compound, space group, case, functional, remark, direction-averaged hole mass m_h (harmonic mean) [m_0]
Y₄O₄IBr₃, "I4mm, No. 107", -, MVS, doubtful, 0.847
Ba3OS2, P-3m1, P3m1 order with 17% unlike pairs, LDA, -, 0.719